DFT results

Compound  System  Functional  Remark  Result
a free-standing (110) film of 6 cation layers cut from tetragonal (P42/nmc) Hf0.5Zr0.5O2  indexed on a 3.6 × 3.6 × 5.2 Å cell, Hf and Zr in alternate planes, with 1 × (O replaced by 2 Cl) on each face per 26 Å² cell  r2SCAN+rVV10  not checked against measurements; the film left that phase as it relaxed, and what it became depends on the search  excess energy per surface area (mean of both faces, relative to the crystal and free HCl and H2O at 0 K) 0.934 J/m²; energy relative to the bulk monoclinic (P21/c) phase and free HCl and H2O at 0 K 349.6 meV per cation; magnitude of the difference between its faces' vacuum levels 0.11 eV
free-standing wz-ZnO(0001) (bulk space group P6_3mc, thickness of 6 cation layers)  1 each of Cl⁻ and H⁺ adsorbed on the positive and negative surfaces, respectively, per 2×2 cell of 36 Å²  LDA on r2SCAN+rVV10 geometries  not checked against measurements; unsure, as the film's gap is nearly or fully closed in r2SCAN+rVV10; includes the effect of the field from its faces' net charge  excess energy per surface area (mean of both faces, relative to the crystal and free HCl at 0 K) 0.739 J/m²; energy relative to the bulk wurtzite (P63mc) phase and free HCl at 0 K 139.0 meV per cation